First-principles data

[r2SCAN meta-GGA] CdZn3Sn2O8 (cadmium zinc tin oxide) [R-3m], neutral V_{Sn} defect, 28-atom simulation cell: average outward displacement of the defect's nearest neighbors = 0.246 angstrom, maximum host-atom displacement Δr_max = 0.320 angstrom
[r2SCAN meta-GGA] Sc2AgGa2 [P4/mbm], neutral Ga vacancy, 30-atom cell: average outward displacement of the defect's nearest neighbors = -0.029 angstrom, maximum host-atom displacement Δr_max = 0.367 angstrom